## a-InGaZnO4 (cooling rate 3 K/ps), O atom (bonded to 1 Ga and 2 Zn; 3.74 Å from the defect) at interstitial H (charge +1; as a hydroxyl; nearest metals Ga at 2.5 Å, Zn at 2.7 Å, Zn at 2.7 Å, In at 2.8 Å and Zn at 2.8 Å)
LAK on r2SCAN geometries results
remark: such values missed their lab check; a learned potential made the glass
C_Q(¹⁷O): 3.40 MHz